Calculated properties

Q: What does PBEsol (partly with r2SCAN force constants) + T-matrix and Boltzmann transport give for substitutional Na on the In site in bixbyite In2O3 (C2 site of the In sublattice, net charge -2, ignoring scattering by free electrons and holes) (remark: the same calculation in r2SCAN missed its lab check on dopants that give free carriers; the defect's scattering is probably a little low; the change in the bonds probably reaches beyond the atoms calculated)?
A: The threshold defect concentration (lowering the lattice thermal conductivity at 300 K by 10%) is 1.1e+20 cm⁻³.

Q: What does PBEsol ΔSCF on r2SCAN+rVV10 geometries give for an In atom (in CH3In; bonded to C, and to 2 Ti of the surface) of the adsorbed product of the step InMe2* → InMe* + Me* (earlier: InMe3 dissociates at its bond to Me) on clean (100) surface of TiN (surface concentration Γ = 0.86 nm⁻²) (remark: not checked against measurements; the program warned about the relaxation's electronic state; the product may have lower forms)?
A: The core-level In 3d5/2 binding-energy shift (relative to In bonded to 3 C in gaseous InMe3, after adding the adsorbate-free surface's work function) is -3.12 eV.

Task: estimate the r2SCAN meta-GGA result for a Zn atom (bonded to 4 O; 3.96 Å from the defect) at an O vacancy with one H 2.5 Å away (charge -1; as H on metal; the missing O was bonded to 2 In, 1 Ga and 1 Zn; the metals nearest to the vacant site are In at 1.8 Å, In at 1.9 Å, In at 2.7 Å, In at 3.3 Å and Ga at 3.6 Å) in In-Ga-Zn oxide (amorphous, 5:1:3 metal atomic ratio) (remark: such values missed their lab check; a learned potential made the glass; it may ionize in a larger cell; metals trap two of the electrons, and in HSE06 such forms are almost never as stable as charge +1).
Answer: quadrupole coupling C_Q of ⁶⁷Zn 13.1 MHz and field-gradient asymmetry η 0.73

Task: estimate the r2SCAN+rVV10 result for the reaction NH2(g) + H* → NH3(g) (abstraction by a radical) at a surface Si atom on 3C-SiC(001)-2×1:H (periodic surface cell, 1.52 nm²) (remark: this method missed its lab check on barriers; a higher saddle may lie on the way; an electron probably moves on adsorption; other bonds change too; the surface has already gained unpaired spins).
Answer: activation barrier (from the adsorbed state) 1.79 eV

Task: estimate the r2SCAN+rVV10 result for bilayer of CdI2-type ZnCl2 on PtS2 in parallel AbC BcA stacking (sites lettered from the bottom) (stacking order: bottom → top, anions: uppercase, in-plane lattices: strained to match) (remark: not checked against measurements).
Answer: valence band maximum relative to the vacuum above (at 0.25 of the way from Γ to K) -6.516 eV, share of the valence band maximum on layer 1 from the bottom 97 %, share of the valence band maximum on layer 2 from the bottom 3 %, conduction band minimum relative to the vacuum above (at 0.46 of the way from Γ to M) -4.502 eV, share of the conduction band minimum on layer 1 from the bottom 99 % and share of the conduction band minimum on layer 2 from the bottom 1 %

Task: estimate the r2SCAN+rVV10//rev-vdW-DF2 result for the MeCpH-forming step cyclo[C(CH3)CH2CH2CHCH]* → MeCpH* + H* on Ir (100) (MeCpH: 1-methylcyclopentadiene) (remark: not checked against measurements).
Answer: reaction energy (each species adsorbed separately) -0.97 eV

Task: estimate the r2SCAN+rVV10 result for the reaction HF(g) → F(surface) + 1/2 H2(g) on initially bare HfN(100), after adsorbing 19.6 F per nm² (0.81 nm² cell) (remark: not checked against measurements; a rebuilt layer, which a real surface needn't reach; the slab may be too thin).
Answer: mean reaction energy (from zero up to this coverage) -2.04 eV

Task: estimate the ωB97M-V//ωB97X-D3(BJ) result for the reactant complex of the gas-phase abstraction Nb((CH3)3CN)(N(CH3)2)3 + CH3 → Nb((CH3)3CN)(CH3NCH2)(N(CH3)2)2 + CH4 (S = 1/2) (remark: not checked against measurements).
Answer: enthalpy at 298 K relative to the separated reactants -8.8 kJ/mol

Q: What does r2SCAN-D4 on a saddle from the learned potential OrbMol-v2 give for the gas-phase oxidative addition MoBr4 + CH4 → MoH(CH3)Br4 (remark: not checked against measurements; DFT didn't confirm this saddle)?
A: The transition-state electronic energy relative to the separated reactants (triplet path) is 314.1 kJ/mol.

Q: What does r2SCAN meta-GGA give for Al-on-In substitutional defect near the amorphous Al2O3/amorphous In3GaZn2O8 heterointerface (3.1 Å into the amorphous In3GaZn2O8 from interface 1, at a site bonded to 4 O, Fermi level at the VBM of amorphous In3GaZn2O8, against fcc Al and tetragonal In) (remark: one site in one model; includes a wider rearrangement of the stack; not checked against measurements)?
A: The formation energy (charge 0) is -3.23 eV.

Task: estimate the DD-r2SCAN result for Al on Si's site next to a vacancy of N in β-Si3N4 in P63/m (on the N site with 3 Si neighbours at a mean 1.73 Å, net spin 0 μB at charge +2 and 1 μB at charge +1) (remark: one charge is never the lowest (negative U); such values missed their lab check).
Answer: vertical emission energy if radiative (electron capture at charge +2) 2.82 eV, vertical photoionization energy (electron release from charge +1) 6.90 eV and vertical photoionization energy (hole release from charge +2) 4.13 eV

Task: estimate the r2SCAN-D4//ωB97X-D3(BJ) result for an intermediate formed when VCl4 undergoes gas-phase ligand exchange with AlI3 to yield VCl3I and AlClI2 (doublet, with both the old and the new bonds, off the path) (remark: not checked against measurements).
Answer: enthalpy at 298 K relative to the separated reactants -35.3 kJ/mol